DFT results

| formula | symmetry | system | functional | lowest ω_opt(Γ) (< 0 if imaginary) [1/cm] |
|---|---|---|---|---|
| Pb2TiRuO6 | P4/mmm | - | MACE-MPA-0 (machine-learned potential) | -100.7 |
| Ag2CuSn | P3m1 | - | PET-OMat-S (machine-learned potential) | 44.40 |
| TaSi2C3 | P3m1 | - | PET-MAD-S 1.6 (machine-learned potential) | 132.1 |
| HfZrS2Se2 | P-3m1 | [1-100] axis strained uniaxially by +2% | MACE-MPA-0+D3(BJ) (machine-learned potential) | 21.98 |